Computed values

crystal, method, remark, migration barrier of the pair of substitutional Re and a vacancy on Rh sites (along [001]) [eV], migration barrier of the pair of substitutional Re and a vacancy on Rh sites (along [1-30]) [eV], migration barrier of the Re interstitial or interstitialcy (along [001]) [eV], migration barrier of the Re interstitial or interstitialcy (along [1-30]) [eV]
Re diffusion within the Σ5 symmetric tilt grain boundary with (310) boundary plane and [001] tilt axis in fcc Rh, RPBE, the same calculation in r2SCAN missed its lab check, 1.19, 1.25, 0.37, 0.78